## CaZnOTe (P6_3mc)
DFT-PBEsol results
computed band gap: 1.56 eV